DFT results

[r2SCAN+rVV10] hydroxylated bixbyite In2O3(111) surface with 3.4 bridging OH groups per nm², surface In atom (bonded to 5 O, and to Cl of the adsorbate; 1.3 Å below the adsorbate-free surface's top heavy atom) beside reacted HCl (split into Cl (on In) and H (on O)), coverage 0.56 per nm² (remark: other products may be lower): shortest bond length In-O = 2.09 Å, longest bond length In-O = 2.29 Å, bond length In-Cl (to the adsorbate) = 2.67 Å